Computed values

- HfZr2As3 [Immm, orthorhombic]: r²SCAN bulk modulus B 128 GPa
- Sc2ZnN [Cmcm, orthorhombic]: r²SCAN bulk modulus B 115 GPa
- Y4PtTe2Se [P2/m, monoclinic]: r2SCAN+rVV10 bulk modulus B 67 GPa
- LiCa2ReN4 [P2_1/m, monoclinic]: r²SCAN bulk modulus B 96 GPa
- Y3ScRu4 [P4/mmm, tetragonal]: r²SCAN bulk modulus B 125 GPa
- Ba2Nb2O7 [Cmc2_1, orthorhombic]: r²SCAN bulk modulus B 72 GPa
- SrPd [Pnma]: r²SCAN bulk modulus B 44 GPa
- Cu2BS3 [Cc]: r²SCAN bulk modulus B 106 GPa
- Y2Rh3Ir2B4 [Fmmm, orthorhombic]: r²SCAN bulk modulus B 209 GPa
- Ba2Mg6ZnGa [R-3m]: r²SCAN bulk modulus B 31 GPa
- Ca2PdF6 [P42/mnm]: r²SCAN bulk modulus B 76 GPa
- YbPdF4 [I4/mcm, tetragonal]: r²SCAN bulk modulus B 105 GPa